Compound & Symmetry & Functional & Formation enthalpy [eV/atom] & measured \\
\hline
tetragonal CsSn & P4$_{2}$/nmc & DFT-r2SCAN & -0.41 & - \\
hexagonal LaHBr$_{2}$ & P6$_{3}$/mmc & rev-vdW-DF2 & -1.65 & - \\
orthorhombic Pb$_{3}$O$_{4}$ & Pbam & r²SCAN+rVV10 & -1.17 & Pb3O4 (tetragonal, P42/mbc): formation enthalpy = -723 kJ/mol \\
orthorhombic KNaFeO$_{3}$ & Cmcm & r²SCAN+U & -1.61 & - \\
NbSbTe2 & P-3m1 & r²SCAN+rVV10 & -0.34 & - \\
NaScCoH5 & P4/nmm & DFT-r2SCAN & -0.44 & - \\
orthorhombic Sb$_{6}$O$_{13}$ & Imm2 & DFT-PBEsol & -1.33 & Sb6O13 (Fd-3m): formation enthalpy = -2806.8 kJ/mol (298 K) \\
trigonal CsV$_{3}$Sn$_{3}$Sb$_{2}$ & P3m1 & DFT-r2SCAN & -0.23 & - \\
triclinic P$_{2}$S$_{8}$ & P1 & r²SCAN+D4 & -0.07 & - \\
tetragonal CoPd$_{2}$F$_{6}$ & P4$_{2}$/mnm & r²SCAN+U & -1.73 & - \\
orthorhombic MnFeF$_{5}$ & Ima2 & r²SCAN+U & -2.73 & - \\
La2Os2Zn & C2/c & DFT-r2SCAN & -0.13 & - \\